[PBEsol] single Pd adatom on the Pt(100) surface (remark: the same calculation in r2SCAN+rVV10 missed its lab check on metal adatoms): adatom adsorption energy, E_ads = E(slab+atom) − E(slab) − E(atom) = -4.354 eV
[r2SCAN+rVV10] isolated Ag adatom on strained Rh(111) (in-plane ε_xx = ε_yy = −3%) (remark: this method missed its lab check on metal adatoms; the slab's magnetism may be an artefact): adatom adsorption energy, E_ads = E(slab+atom) − E(slab) − E(atom) = -2.832 eV